crystal, system, functional, remark, electron work function [eV]
Ga₂ZnPdSc₄, "film with its surfaces parallel to the (112̄0) planes, t_film ≈ 9 Å, surface ∥ parent {110}_cubic", HSE06, doubtful: this k-mesh is coarse for a metal, 3.70